{"compound": "ScAlN2", "space_group": "P3m1", "system": "-3.6% uniaxial strain along [11-20], other dimensions held", "method": "DFT (PBEsol)", "mean distance to the closest neighbouring atom [angstrom]": 1.916, "shortest N–X distance (X in the first shell) [angstrom]": 1.866, "largest N–ligand distance in the first coordination shell [angstrom]": 2.123}
{"compound": "VW", "space_group": "Cmmm", "system": "+2% biaxial strain in (001), no Poisson relaxation", "method": "DFT (PBEsol)", "mean distance to the closest neighbouring atom [angstrom]": 2.642, "shortest W–X distance (X in the first shell) [angstrom]": 2.642, "largest W–ligand distance in the first coordination shell [angstrom]": 2.738}
{"compound": "Zr3TiSnAl3", "space_group": "Pm", "system": "on the lattice of Zr3TiGaAl3", "method": "DFT (PBE)", "mean distance to the closest neighbouring atom [angstrom]": 2.875, "⟨d_NN⟩ (Sn site, 12-fold coordination) [angstrom]": 3.024}
{"compound": "ordered PdGe0.5Si0.5", "space_group": "P4mm", "system": "under +2.25% shear between [110] and [001]", "method": "DFT (r2SCAN)", "mean distance to the closest neighbouring atom [angstrom]": 2.496, "shortest Ge–X distance (X in the first shell) [angstrom]": 2.487, "largest Ge–ligand distance in the first coordination shell [angstrom]": 2.610}
{"compound": "rutile GeO2", "system": "under +4.5% shear between [110] and [001]", "method": "DFT (PBE)", "mean distance to the closest neighbouring atom [angstrom]": 1.884, "shortest O–X distance (X in the first shell) [angstrom]": 1.867, "largest O–ligand distance in the first coordination shell [angstrom]": 1.950}
{"compound": "spinel MgLu2S4", "system": "+3.6% biaxial strain in (001), no Poisson relaxation", "method": "DFT (PBEsol)", "mean distance to the closest neighbouring atom [angstrom]": 2.590, "shortest Mg–X distance (X in the first shell) [angstrom]": 2.552, "largest Mg–ligand distance in the first coordination shell [angstrom]": 2.552}
{"compound": "MnCoC2O6", "space_group": "R-3", "system": "-2.25% biaxial strain in the (0001) plane, other dimensions held", "method": "DFT (PBE)", "mean distance to the closest neighbouring atom [angstrom]": 1.460, "shortest O–X distance (X in the first shell) [angstrom]": 1.295, "largest O–ligand distance in the first coordination shell [angstrom]": 1.295}
{"compound": "LiSrGaP2", "space_group": "I-4m2", "system": "in the LiBaGaP2 lattice", "method": "DFT (PBEsol)", "mean distance to the closest neighbouring atom [angstrom]": 2.647, "⟨d_NN⟩ (Sr site, 8-fold coordination) [angstrom]": 3.315}
{"compound": "ScAlO3", "system": "sheet", "method": "DFT (PBEsol)", "mean distance to the closest neighbouring atom [angstrom]": 1.901, "thickness excluding van der Waals radii [angstrom]": 4.471, "lattice parameter a [angstrom]": 3.111, "⟨d_NN⟩ (Sc site, 4-fold coordination) [angstrom]": 1.927}
{"compound": "V2CrTa3C6", "space_group": "C2/m", "system": "+2.4% biaxial strain in (100), no Poisson relaxation", "method": "DFT (PBEsol)", "mean distance to the closest neighbouring atom [angstrom]": 2.151, "shortest Cr–X distance (X in the first shell) [angstrom]": 2.127, "largest Cr–ligand distance in the first coordination shell [angstrom]": 2.158}
{"compound": "InGaNSb", "space_group": "P3m1", "system": "-3% biaxial strain in (0001), no Poisson relaxation", "method": "DFT (PBEsol)", "mean distance to the closest neighbouring atom [angstrom]": 2.151, "shortest Sb–X distance (X in the first shell) [angstrom]": 2.542, "largest Sb–ligand distance in the first coordination shell [angstrom]": 2.827}
{"compound": "SnPbO3", "space_group": "Amm2", "system": "in the SnGeO3 lattice", "method": "DFT (LDA)", "mean distance to the closest neighbouring atom [angstrom]": 2.070, "mean radius of the first coordination shell around the lead site [angstrom]": 2.395}
{"compound": "Ti3V3Al2C4", "space_group": "P3m1", "system": "in the Ti3Ta3Al2C4 lattice", "method": "DFT (r2SCAN)", "mean distance to the closest neighbouring atom [angstrom]": 2.240, "mean radius of the first coordination shell around the vanadium site [angstrom]": 2.111}
{"compound": "cinnabar-type HgTe", "system": "+2.25% biaxial strain in (0001), no Poisson relaxation", "method": "DFT (PBEsol)", "mean distance to the closest neighbouring atom [angstrom]": 2.736, "shortest Te–X distance (X in the first shell) [angstrom]": 2.736, "largest Te–ligand distance in the first coordination shell [angstrom]": 2.736}
{"compound": "Li2AlGa2As", "space_group": "P3m1", "system": "+3% biaxial strain in (10-10), no Poisson relaxation", "method": "DFT (PBEsol)", "mean distance to the closest neighbouring atom [angstrom]": 2.682, "shortest Li–X distance (X in the first shell) [angstrom]": 2.789, "largest Li–ligand distance in the first coordination shell [angstrom]": 3.162}
{"compound": "GeSc2Te4", "system": "sheet", "method": "DFT (PBEsol)", "mean distance to the closest neighbouring atom [angstrom]": 2.823, "thickness excluding van der Waals radii [angstrom]": 10.72, "lattice parameter a [angstrom]": 4.021, "⟨d_NN⟩ (Sc site, 6-fold coordination) [angstrom]": 2.897}